DFT results

| compound | space group | functional | result |
|---|---|---|---|
| Ni2AgSi4 | R-3m | r2SCAN | incompressibility 138 GPa |
| Mn3Al | Pmmm, orthorhombic | r2SCAN | d ln μ/d ln V of the magnetic moment μ 0.87; B 84.2 GPa |
| UTeCl9 | P-1, triclinic | r²SCAN+rVV10 | calculated smallest direct gap 1.68 eV; calculated band gap including spin-orbit coupling 1.36 eV |
| CuNiCoSe4 | Imma | r2SCAN | Cu-3d N(EF) per eV per Cu atom 0.23; Ni-3d N(EF) per eV per Ni atom 0.39; Co-3d N(EF) per eV per Co atom 0.23; Se-4p N(EF) per eV per Se atom 0.38 |
| CsRb2Cl3 | Immm, orthorhombic | r²SCAN+rVV10 | cell volume per atom 37.2 Å^3/atom |
| Sc3Ni8Ge | R3m | r2SCAN | plasma frequency ωp 2.47 eV; rms electron group velocity at EF 2.02 ×10⁵ m/s; product of resistivity and mean free path 17.2 ×10⁻¹⁶ Ω m²; lowest Drude plasma frequency 2.12 eV; Drude plasma energy (maximum over directions) 2.62 eV; figure of merit ρλ along the optimal transport axis 15.2 ×10⁻¹⁶ Ω m² |
| BiWO4 | Cmcm, orthorhombic | r²SCAN+U | stiffness coefficient c44 28.5 GPa; stiffness coefficient c55 81.1 GPa; stiffness coefficient c66 57.8 GPa |
| La2RhGa2 | C2/m, monoclinic | r2SCAN | shear elastic modulus 21.6 GPa; Young's modulus 58.2 GPa; Poisson's ratio ν 0.35; mass density 6.98 g/cm³; B 64.3 GPa; elastic anisotropy index Aᵁ 0.88 |